At the PBEsol level, W2AlGeB2 (#38) shows an incompressibility of 237 GPa.